Calculated properties

Within r2SCAN, TmN (space group Fm-3m) is found to have a frequency of the most intense infrared-active mode of 197 cm⁻¹, an IR intensity of the strongest mode of 4200 km/mol per formula unit, a total IR intensity per unit volume of 153.53 km/mol per Å³, a relative contribution of the strongest band to the total infrared intensity of 100 % and an ω_max(Γ) without LO-TO splitting of 197 cm⁻¹. Within Boltzmann equation in r2SCAN, TiSi2O6 (space group P42/mnm) is found to have an off-diagonal share of the lattice thermal conductivity at room temperature from r2SCAN Boltzmann transport of 6.23 %, an anisotropy factor κ_lat(max)/κ_lat(min) at room temperature from the BTE with the r2SCAN meta-GGA of 1.20, a r2SCAN phonon thermal conductivity κ_ph in the direction of poorest heat conduction at room temperature of 14.1 W m-1 K-1, a mean ratio of phonon line width to phonon frequency at room temperature (DFT-BTE, r2SCAN) of 1.72 % and a r2SCAN BTE lattice thermal conductivity at room temperature, averaged over x, y and z of 14.97 W m-1 K-1. Zr2InN MAX phase was studied in linear response in r2SCAN, where its dimensionless e-ph coupling constant equals 0.41. Li2SiSe3 (space group Cmc2_1, no. 36) was studied in r2SCAN+D4, harmonic, where its min ω_opt(Γ) (r2SCAN, < 0 if imaginary) equals 54 cm⁻¹, its max. phonon frequency at q = 0 (r2SCAN, without NAC) equals 477 cm⁻¹, its lowest cell-doubling phonon frequency (r2SCAN, negative if imaginary) equals 35 cm⁻¹, its r2SCAN most negative phonon frequency (0 if no imaginary modes) equals 0 cm⁻¹, its highest lattice vibrational frequency from the r2SCAN meta-GGA equals 500 cm⁻¹ and its ⟨ω_ph⟩ (r2SCAN) equals 232 cm⁻¹. Within r2SCAN, Heusler Co2MnSi (space group Fm-3m, no. 225) is found to have an inverse absorption coefficient α⁻¹ at 30.4 nm from time-dependent density functional theory of 16.5 nm, an inverse absorption coefficient α⁻¹ at 58.4 nm from time-dependent density functional theory of 7.7 nm, a 30.4 nm reflectivity calculated with time-dependent DFT of 0.97 % and a 58.4 nm reflectivity calculated with time-dependent DFT of 21.3 %. Within linear response in r2SCAN, MgRhIn4 (space group I4/mcm, no. 140) is found to have a dimensionless e-ph coupling constant of 0.63. Ti2Mo2C3 (space group R-3m, no. 166) was studied in r2SCAN, where its density ρ equals 6.93 g/cc, its E_hull (compound itself excluded from the hull) equals 23 meV per atom, its cohesive energy (E_coh) equals 6.84 eV per atom and its DOS at the Fermi level equals 0.46 per eV per atom. B4C (space group Cm, no. 8) was studied in a calculation of effective masses (r2SCAN on HSE06's structure, without spin-orbit coupling), where its conduction-band density of states effective mass equals 1.89 m_e, its m*_DOS,h equals 0.64 m_e, its average hole effective mass equals 0.58 m_e, its smallest splitting between the lowest and next conduction bands near the conduction band minimum equals 0.38 eV, its smallest principal value of the conduction-band effective mass tensor equals 0.45 m_e and its electron effective mass in the heaviest direction equals 1.38 m_e. Within r2SCAN+rVV10, HfZr2Sb4 (space group I-42d) is found to have a volume of 23.6 Å^3/atom. Ni2Se3 (space group P-31c, no. 163) was studied in r2SCAN, where its maximum atomic magnetic moment μ_max equals 0.68 μB, its net magnetization equals 0.04 T and its magnitude of the spin polarization at the Fermi level equals 59 %. UHf4C5 (space group R-3m, no. 166) was studied in r2SCAN, where its volume equals 13.1 Å^3/atom. NiTi2O5 (space group C2/c, no. 15) was studied in r2SCAN+U, where its calculated energy gap equals 2.77 eV. GaAsSe3 (space group Cmc21) was studied in HSE06+D3, where its volume equals 21.5 Å^3/atom. Within r2SCAN, Ba3O (space group P6_3/mcm, no. 193) is found to have a maximum atomic magnetic moment μ_max of 0.06 μB, a net magnetization of 0.08 T and a magnitude of the spin polarization at the Fermi level of 22 %. AgGe4Te5 (space group I4/mmm) was studied in r2SCAN, where its formation energy from the elements equals -0.01 eV per atom. Within r2SCAN, Ba3HfTa4O15 (space group Pc, no. 7) is found to have a density ρ of 7.98 g/cc, an E_hull (compound itself excluded from the hull) of 5 meV per atom and a cohesive energy (E_coh) of 7.14 eV per atom.